Simulation summary

rev-vdW-DF2//r²SCAN+rVV10 run on Si(100) (2×1) reconstructed surface with every dimer atom capped by one H, reaction Si-H* + Ru(EtCp)(dmpd) → Si-Ru(EtCp)* + Hdmpd (Ru(EtCp)(dmpd) = (2,4-dimethylpentadienyl)(ethylcyclopentadienyl)ruthenium), cell footprint 1.18 nm² (remark: not checked against measurements) finished: adsorbed-product state energy with respect to the isolated reactants = -0.51 eV, energy of the separated products relative to the separated reactants = 1.09 eV, desorption energy of the gaseous by-product = 1.60 eV
r²SCAN+rVV10//rev-vdW-DF2 run on the reaction Al(CH3)2* + MoCl4* → Al(CH3)2Cl* + MoCl3* on Mo(110) (remark: this method puts whole depositions too far uphill) finished: energy change of the surface reaction, each species adsorbed on its own = 0.66 eV
RPBE//r²SCAN+rVV10 run on Si₀.₅Ge₀.₅(100)-2×1 capped with one F per dimer atom, etch step (*Si)2(*SiF)GeF + H(g) → (*Si)2GeHF + *SiF• (H• breaking the Ge-Si dimer bond, from the Ge side), starting geometry around one Ge atom: Ge-F bond of 1.74 Å, Ge-Si bonds of 2.40, 2.41 and 2.46 Å, in a cell of 1.22 nm² (remark: not checked against measurements; one random arrangement of the alloy) finished: reaction energy from the separated reactants to the product = -1.09 eV
rev-vdW-DF2 run on the reaction Al(CH3)* + H* → Al* + CH4* on Al/Ir-terminated IrAl(110) (remark: this method puts whole depositions too far uphill) finished: energy change of the surface reaction, each species adsorbed on its own = 0.91 eV
r²SCAN+rVV10 run on amorphous HfO2 with 6.7 OH per nm², reaction O-H* + MoO2Cl2 → O-MoO2Cl* + HCl at a full inhibitor layer of trimethoxy(propyl)silane (bound by Si(nPr)(OMe)3 + H* → SiC5H13O2* + CH4O; 2.5 per nm²), less one molecule per cell,, 1.19 nm² cell (remark: not checked against measurements; one patch of a glass that a learned potential made; the separated products may be too high) finished: energy of the separated products relative to the separated reactants = -0.62 eV
RPBE//rev-vdW-DF2 run on reaction between surface-bound AlCl and H that leaves Al and HCl adsorbed on the (110) plane of tungsten (remark: this method puts whole depositions too far uphill) finished: energy change of the surface reaction, each species adsorbed on its own = 2.43 eV
r²SCAN+rVV10//rev-vdW-DF2 run on reaction AlCpI2* → AlI2* + (Cp)* on Al/Rh-terminated RhAl(110) (remark: this method puts whole depositions too far uphill; a pose with a barely broken bond is lower) finished: energy change of the surface reaction, each species adsorbed on its own = 0.23 eV
rev-vdW-DF2//r²SCAN+rVV10 run on methyl-functionalized amorphous SiO₂ (model of SiOCH) with 2.8 Si-CH₃/nm² and 1.4 OH/nm², reaction O-H* + SiH(NMe2)3 → O-SiH(NMe2)2* + HNMe2 (SiH(NMe2)3 = tris(dimethylamino)silane), cell footprint 1.45 nm² (remark: not checked against measurements; one patch of a glass that a learned potential made; the gaseous product is hardly bound there; the slab may have a lower form) finished: adsorbed-product state energy with respect to the isolated reactants = -0.56 eV
r²SCAN+rVV10//rev-vdW-DF2 run on CHCCHCCH* → CHCCHCC* + H* on Ru(0001) (remark: not checked against measurements) finished: energy change of the surface reaction, each species adsorbed on its own = 0.02 eV
rev-vdW-DF2 run on reaction Ru(Me-amd)2(CO)2* → Ru(CH3NC(CH3)NCH2)(Me-amd)(CO)2* + H* on Al-terminated RuAl(100), Me-amd: N,N'-dimethylacetamidinate (remark: this method puts whole depositions too far uphill) finished: energy change of the surface reaction, each species adsorbed on its own = -1.89 eV
rev-vdW-DF2 run on elementary step Al(CH₃CH(CH₂)CH₃)(acac)_ad → Al(acac)_ad + CH₃CH(CH₂)CH₃_ad on the Al/Sc-terminated (111) face of Al₃Sc, acac: acetylacetonate (remark: this method puts whole depositions too far uphill) finished: energy change of the surface reaction, each species adsorbed on its own = 0.51 eV
r²SCAN+rVV10 run on Re(0001) with 3.8×10¹⁴ cm⁻² Br adsorbed on the terrace, etch step *ReBr + *Br → ReBr2(g) (the Re is an adatom, and takes Br from the terrace), simulation cell with a 1.05 nm² cross-section parallel to the surface (remark: not checked against measurements; the open-shell product is less sure) finished: ΔE to the separated products = 6.06 eV, product desorption energy = 5.64 eV, ΔE_des of the volatile product from its most stable adsorbed configuration located = 6.14 eV
optB88-vdW//rev-vdW-DF2 run on hfac* + H₂O* → Hhfac* + OH* on Cu(111), Hhfac: hexafluoroacetylacetone (enol), hfac: hexafluoroacetylacetonate (remark: not checked against measurements) finished: energy change of the surface reaction, each species adsorbed on its own = 0.12 eV
optB88-vdW//r²SCAN+rVV10 run on amorphous InGaZnO4 with 6.9 OH per nm², reaction [C6H6N]* + HfCl4 → Cl* + [C6H6N]HfCl3 at a full inhibitor layer of aniline (bound by aniline + OH* → C6H6N* + H2O; 4.3 per nm²), less one molecule per cell,, 1.16 nm² cell (remark: not checked against measurements; one patch of a glass that a learned potential made; the separated products may be too high; the slab has a lower form) finished: energy of the separated products relative to the separated reactants = 0.63 eV
rev-vdW-DF2//r²SCAN+rVV10 run on clean Pt(111) surface, reaction MoCl5 → MoCl4* + Cl* at a full inhibitor layer of bis(dimethylamino)dimethylsilane (bound by SiMe2(NMe2)2 → SiC6H17N2* + ½ H2; 1.2 per nm²), cell footprint 1.67 nm² (remark: not checked against measurements) finished: adsorbed-product state energy with respect to the isolated reactants = -3.00 eV
optB88-vdW//rev-vdW-DF2 run on *Ta(CH₃)Cl → *TaCl + *CH₃ on the Al-terminated (110) facet of Al₃Ta (remark: this method puts whole depositions too far uphill) finished: energy change of the surface reaction, each species adsorbed on its own = 0.32 eV
optB88-vdW//rev-vdW-DF2 run on the reaction Rh(cod)(Cp)* → Rh(Cp)* + cod* on Rh(211), cod: 1,5-cyclooctadiene (remark: this method puts whole depositions too far uphill) finished: energy change of the surface reaction, each species adsorbed on its own = -1.61 eV
optB88-vdW//rev-vdW-DF2 run on *Al(CH₃)Br₂ → *AlBr₂ + *CH₃ on the Al-terminated (110) facet of Al₃Ti (remark: this method puts whole depositions too far uphill) finished: energy change of the surface reaction, each species adsorbed on its own = 0.31 eV
optB88-vdW//rev-vdW-DF2 run on surface reaction CCHCHCHCHC(ads) + O(ads) → CCHCHCHCC(ads) + OH(ads) on Ir(111) (remark: not checked against measurements) finished: energy change of the surface reaction, each species adsorbed on its own = 0.59 eV
r²SCAN+rVV10//rev-vdW-DF2 run on the reaction SiCl2N(CH3)2* → SiClN(CH3)2* + Cl* on Ni/Si-terminated NiSi(111) (remark: not checked against measurements; the surface itself rearranges) finished: energy change of the surface reaction, each species adsorbed on its own = -0.66 eV
rev-vdW-DF2 run on the reaction SiCl3* → SiCl2* + Cl* on Si-terminated PtSi(011) (axes b < a < c) (remark: not checked against measurements) finished: energy change of the surface reaction, each species adsorbed on its own = -0.36 eV
r²SCAN+rVV10 run on amorphous Al₂O₃ surface bearing 7.2 OH groups per nm², reaction OH* + EtSH → SEt* + H2O (EtSH = ethanethiol), cell footprint 1.11 nm² (remark: not checked against measurements; one patch of a glass that a learned potential made; other bonds change too; the slab has a lower form) finished: adsorbed-product state energy with respect to the isolated reactants = -0.18 eV, energy of the separated products relative to the separated reactants = 0.97 eV, desorption energy of the gaseous by-product = 1.15 eV
RPBE//rev-vdW-DF2 run on reaction TiCpCl* → TiCl* + (Cp)* on Si-terminated TiSi(210) (axes b < c < a) (remark: this method puts whole depositions too far uphill) finished: energy change of the surface reaction, each species adsorbed on its own = 1.41 eV
r²SCAN+rVV10//rev-vdW-DF2 run on CNH* → CN* + H* on Ni(111) (remark: not checked against measurements) finished: energy change of the surface reaction, each species adsorbed on its own = -0.34 eV